Crystal & System & Functional & Remark & Incorporation energy of ½F$_{2}$ into the O vacancy (initial charge 0, final charge +1, Fermi energy at the CBM, negative if exothermic) [eV] & Incorporation energy of ½F$_{2}$ into the O vacancy (initial charge +2, final charge +1, Fermi energy at the CBM, negative if exothermic) [eV] \\
\hline
F on O's site in amorphous InGaZnO4 of low density (5.24 g/cm³) & at an O site originally bonded to Ga at 1.86 Å, Ga at 1.88 Å, Zn at 2.04 Å & HISS & a learned potential made the glass; not checked against measurements; one site in one model & -4.72 & -4.93 \\